DFT-LDA run on orthorhombic TaZrSiGe (space group Pmm2) finished: D(E) averaged from about 0.2 eV below to about 0.2 eV above E_F = 0.457 states/eV per atom